Ga-doped 3C-SiC (F-43m, 4.5×10²⁰ cm⁻³, 0.926% of C sites substituted) (periodic array of neutral dopants, at the undoped r2SCAN lattice, no spin-orbit coupling) was studied in LAK on r²SCAN geometries (remark: not checked against measurements), where its magnetic moment per dopant atom equals 1 μB, its Ga magnetic moment equals 0.25 μB and its magnetic moment on the atoms neighboring Ga equals 0.16 μB.
free-standing Al2O3(001) (θ parent phase, C2/m, thickness of 6 cation layers) (indexed on a 11.8 × 2.9 × 5.6 Å cell, 2×1 cell, with 5 H2O taken up on each face per 34 Å² cell) was studied in one-shot HSE06 on r²SCAN+rVV10 orbitals and geometries (remark: not checked against measurements; some molecules are loosely bound and turn easily; sensitive to the arrangement of H), where its ionization potential change ΔI compared with the bare slab (bulk valence band top to vacuum level, both faces averaged) equals -1.73 eV.
The inversion domain boundary of the type IDB* on (10-10) in ZnO (P63mc) (repeated every 31 Å) was studied in HSE06 on r²SCAN geometries (remark: not checked against measurements; a shift away from the gap comes only from the repetition), where its calculated BGN equals 0.006 eV, its valence band maximum relative to that of the perfect crystal equals 0.018 eV and its conduction band offset relative to the perfect crystal (positive upward) equals 0.013 eV.
the gas-phase reaction e + AlF2 → AlF + F⁺ + 2e was studied in ωB97M-V//ωB97X-D3(BJ) (remark: not checked against measurements), where its 0 K thermochemical limit for the reaction equals 21.73 eV.